DFT results

We ran r2SCAN+rVV10 on rock salt AlN with Er on 41.7% of the cation sites (stress-free, one quasi-random Al28Er20N48 cell) (remark: this method missed its lab check) and found that its energy referenced to the wurtzite polymorph is 223.2 meV per formula unit.

When the reaction O-[C6H15Si]* + HfCp(NMe2)3 → O-Hf(C5H5)(NMe2)2* + [C6H15Si]NMe2 (HfCp(NMe2)3 = (cyclopentadienyl)tris(dimethylamido)hafnium) at a full inhibitor layer of butyl(dimethylamino)dimethylsilane (bound by SiMe2(nBu)(NMe2) + H* → SiC6H15* + C2H7N; 2.1 per nm²) on amorphous SiO2 with 4.1 OH per 100 Å² of surface (1.45 nm² periodic slab model) is calculated with optB88-vdW//r2SCAN+rVV10 (remark: not checked against measurements; a spectator ligand has slipped on or left its metal; one patch of a glass that a learned potential made; the slab has a lower form), the energy of the adsorbed products relative to the separated reactants is 1.42 eV.

When an O atom (bonded to 2 In and 1 Ga; 3.01 Å from the defect) at an O vacancy holding one H (charge +1; as H on metal; the missing O was bonded to 3 In; nearest metals In at 2.2 Å, In at 2.2 Å, In at 3.0 Å, Zn at 3.2 Å and In at 3.7 Å) in amorphous InGaZnO4 with a low mass density of 4.75 g cm⁻³ is calculated with r2SCAN (remark: such values missed their lab check; a learned potential made the glass), the oxygen-17 quadrupolar coupling C_Q is 4.97 MHz and the asymmetry ηQ of the quadrupole coupling tensor is 0.58.

We ran HSE06 on V_F in fluorite CaF2 (minimum-energy configuration at every charge state) (remark: not checked against measurements) and found that its relaxation volume in charge state +1 with the Fermi level at the valence band maximum is 0.5 Å³, its defect relaxation volume in charge state +1 at EF = E_CBM is 12.7 Å³, its change in formation energy per unit tensile biaxial strain in the (001) plane for charge state +1 with the Fermi level at the valence band maximum is -4 meV/% and its strain derivative of the defect formation energy under uniaxial tension along [110], charge state +1, Fermi level at the VBM is -1 meV/%.

When vacant O site near the boundary between non-crystalline HfO2 and non-crystalline In3GaZn2O8 (2.9 Å into the amorphous In3GaZn2O8 from interface 1, total charge +2, reaction: H in the O vacancy + H on a nearby anion → the vacancy + H2) is calculated with HISS (remark: one path at one site in one model; not checked against measurements), the forward energy barrier is 0.91 eV, the energy of the transition state relative to the final state is 0.58 eV and the total-energy change from initial to final state is 0.33 eV.

When the isolated neutral K–Re diatomic system (lowest state found, E(AB) − E(A) − E(B)) is calculated with scalar-relativistic PBE0 (remark: not checked against measurements), the interatomic potential at 0.3 Å is 8177.4 eV, the interatomic potential at 0.35 Å is 5466.4 eV, the interatomic potential at 0.4 Å is 3764.2 eV, the interatomic potential at 0.45 Å is 2641.6 eV, the interatomic potential at 0.5 Å is 1897.6 eV and the interatomic potential at 0.6 Å is 1049.8 eV.

When Ti_Si in 3C-CSi (neutral, defect concentration 1 × 10²⁰ cm⁻³) is calculated with HSE06 (partly with r2SCAN force constants) + T-matrix and Boltzmann transport (remark: the same calculation in r2SCAN missed its lab check; may not be converged in the phonon mesh; from a small supercell, whose images affect the defect strongly), the κL (300 K, defect mass perturbation only) is 385 W/m·K and the lattice thermal conductivity at 300 K with defect scattering from force-constant changes only is 355 W/m·K.

When acidic Si–O hydrolysis by H3O⁺(aq) in borosilicate glass modeled as the Si(OH)3–OB(OH)2 cluster (3 additional explicit H₂O, etchant at 1 mol L⁻¹, associative reaction path) is calculated with ωB97M-V/SMD//B3LYP-D4 (remark: this method missed its lab check; probably too high, as the hydronium must stay beside the bond), the electronic energy of the reactant complex relative to the isolated reactants is -40.6 kJ/mol, the electronic energy of the first transition structure (Si–O formation accompanied by H transfer) measured from the reactants at infinite separation is 15.2 kJ/mol, the relative electronic energy of the adduct intermediate (separated reactants set to zero) is 6.5 kJ/mol, the electronic energy of TS2 (Si-O bond cleavage and H transfer) relative to the separated reactants is 9.9 kJ/mol and the ΔE_elec of the product complex vs. separated reactants is -37.3 kJ/mol.

When cubic rocksalt (B1) AlN with zinc and hafnium substituting 12.5% and 12.5% of the cations, respectively (stress-free, Al36Zn6Hf6N48 SQS supercell, one configuration) is calculated with r2SCAN+rVV10 (remark: this method missed its lab check), the energy referenced to the wurtzite polymorph is 254.9 meV per formula unit.

We ran r2SCAN-D4/SMD//B3LYP-D4 on the NH3-facilitated splitting of the Si–N linkage of Si(NHSiH3)3-NH2 (a molecular model of silicon nitride) by water in aqueous media (3 additional explicit H₂O, etchant at 1 mol L⁻¹, associative reaction path) (remark: this method missed its lab check; in ωB97M-V/SMD it lies below a neighboring minimum, so is no barrier from that side) and found that its TS3 free energy vs. free reactants (Si-N bond rupture, 25 °C) is 3.7 kJ/mol.

We ran r2SCAN on an additional Cl atom in a-Ta36Si14N50 (in one cell, at the highest saddle of the easiest endless path, with nearby atoms Ta 2.25, N 2.30, Ta 2.31, Ta 2.45, N 2.53, Ta 2.79 Å away) (remark: a learned potential made the glass; no mode is imaginary here, as the unstable one also moves the host) and found that its vibrational frequency ν_min of Cl (lowest of 3 modes, fixed host) is 115 cm^-1, its intermediate of the three vibrational eigenfrequencies of the Cl atom in a static host is 406 cm^-1 and its wavenumber of the highest of three localised chlorine modes in a rigid host is 482 cm^-1.

We ran CCSD(T)//ωB97X-D3(BJ) on the reaction Ni(CO)(PH3)(g) + e⁻ → Ni(PH3)⁺(g) + CO(g) + 2e⁻ (remark: not checked against measurements; a large triples correction) and found that its 0 K thermochemical limit for the reaction is 8.78 eV.

We ran transition-state theory on optB88-vdW//r2SCAN+rVV10 on RuO4 adsorbed on a full inhibitor layer of trimethoxy(propyl)silane (bound by Si(nPr)(OMe)3 → SiC6H15O3* + ½ H2; 1.9 per nm²), less one molecule per cell, on bare ruthenium(0001) (10 Pa gas pressure, 1.57 nm² cell) (remark: not checked against measurements; its electronic state is in doubt; with estimated vibrations) and found that its log10 of the equilibrium site occupancy (fraction of sites) by the intact molecule at 250 °C, neglecting reactions is 0.0.

When the gas-phase dissociative ionization e⁻ + SiF2(SH) → SiF(SH) + F⁺ + 2 e⁻ is calculated with CCSD(T)//ωB97X-D3(BJ) (remark: not checked against measurements), the 0 K thermochemical limit for the reaction is 21.94 eV.

We ran PBEsol ΔSCF on HSE06 geometries on the mean line of the regular Si atoms inside the Si in a stack of SiO2/Si(111) interface (remark: one small model of the interface) and found that its Si 2p BE (vs. Si VBM, calibrated to one measured line) is 99.62 eV.

We ran r2SCAN on (111) cleavage through a layer of substitutional Cr on Al sites in Al (space group #225) (1 Cr per 4 primitive in-plane unit cells (planar density 3.63 × 10¹⁴ cm⁻²), electrically neutral cell, fracture plane between layers initially 2.30 Å apart) and found that its maximum local magnetic moment at a rigid opening of 2.2 Å is 3.16 μB and its largest magnetic moment on any atom after complete rigid separation is 3.17 μB.

We ran r2SCAN on Hf-doped InGaZnO4 (R3m, 6.25% of In sites, 7.7×10²⁰ cm⁻³) (crystal with Ga and Zn in separate layers, periodic array of neutral dopants, at the undoped r2SCAN lattice, site symmetry 3m, no spin-orbit coupling) (remark: the same calculation in HSE06 missed its lab check; another form is close in energy, and other methods may prefer it) and found that its Burstein–Moss shift of the undoped host at the same electron concentration in the rigid-band approximation is 1.005 eV, its optical effective mass for the same electron doping modeled by a rigid Fermi-level shift in the undoped host is 0.391 m_e and its unscreened plasma energy Ep for an equal density of conduction electrons in the frozen band structure of the undoped crystal is 1.64 eV.

We ran r2SCAN on an O atom (bonded to 3 In and 1 Zn; 2.97 Å from the defect) at an O vacancy (charge +2; the missing O was bonded to 3 In and 2 Zn; nearest metals In at 2.0 Å, In at 2.4 Å, Zn at 2.5 Å, Zn at 2.7 Å and In at 2.7 Å) in amorphous ternary oxide containing indium and zinc in a mole ratio of 1 to 1 (remark: such values missed their lab check; a learned potential made the glass) and found that its oxygen-17 quadrupolar coupling C_Q is 2.27 MHz and its asymmetry ηQ of the quadrupole coupling tensor is 0.25.

We ran LAK + Landauer transport on the asymmetric 54.0° grain boundary (-2 -11 8)/(-4 -1 2) (Σ63) in fcc Cu (remark: the same calculation in r2SCAN missed its lab check) and found that its area-specific resistance is 0.196 fΩ m², its R̄ (incident from (-2 -11 8) grain) is 18.9 %, its R̄ (incident from (-4 -1 2) grain) is 18.0 % and its Landauer conductance per unit area is 0.9388 ×10¹⁵ S/m².

When P42/nmc-phase Hf0.75Zr0.25O2 whose cation sites are 12.5% Al and whose O sites are 3.12% vacant, the vacancies compensating the dopant (stress-free, Hf21Zr7Al4O62 SQS supercell, one configuration) is calculated with HSE06 (remark: not checked against measurements; the tetragonal cell is distorted, and is tetragonal only on average), the calculated band gap (counting any defect levels) is 5.72 eV.

When wurtzite Zn0.67Mg0.33O with Al on 4.17% of the cation sites and compensating vacancies on 2.08% of the cation sites (stress-free, one quasi-random Zn29Mg16Al2O48 cell, single domain) is calculated with r2SCAN+rVV10 (remark: this method missed its lab check), the d33 is 16.5 pm/V, the d31 is -7.4 pm/V, the d15 is -11.1 pm/V and the effective thin-film piezoelectric constant d33,f, clamped in plane, along c is 8.19 pm/V.

We ran RPBE ΔSCF on r2SCAN+rVV10 geometries on a surface Si atom (bonded to 4 Ni, and to O of the adsorbate; 0.1 Å above the adsorbate-free surface's top heavy atom; one of 2 alike) beside reacted O2 (split into 2 × O (on Si)) on bare NiSi (010) substrate (Pnma axes, b < a, c) (surface coverage 0.89 nm⁻²) (remark: its lab check passed, but had no case like this; the thin slab distorts; the surface is metastable, as it has a lower form; other products may be lower) and found that its Si 2p3/2 binding energy (referenced to the Fermi level, calibrated to one measured line) is 99.84 eV and its silicon 2p3/2 core-electron binding energy shift (ΔCEBE) from the same level in the substrate is 0.16 eV.

We ran r2SCAN+rVV10 on w-ZnS with a 180° domain wall on (11-20) ({11-20} inversion domain boundary, biaxially strained by -2% in the plane normal to [0001]) (remark: not checked against measurements) and found that its domain wall formation energy per unit area is 235.9 mJ/m², its domain-wall motion barrier per unit wall area is 155.0 mJ/m², its Ec for barrierless motion of the whole domain wall (0 K) is 25 MV/cm and its polarisation difference between the two domains separated by the wall is 136.1 μC/cm2.

We ran r2SCAN on an In atom (bonded to 6 O; 2.79 Å from the defect) at interstitial H (charge -1; as H on metal; nearest metals Zn at 1.6 Å, Zn at 1.7 Å, In at 2.7 Å, Zn at 2.7 Å and In at 2.8 Å) in amorphous In-Zn oxide (In:Zn = 1:3) (remark: not checked against measurements; a learned potential made the glass; usually not the lowest form at this charge; without the cell's charged background, about 0.2 eV higher per unit of positive charge; with the core hole its sign may differ) and found that its initial-state In 1s core-level binding energy shift relative to the In average in the defect-free film is 0.06 eV and its In 1s binding energy shift in the initial-state approximation, relative to the same atom without the defect is 0.20 eV.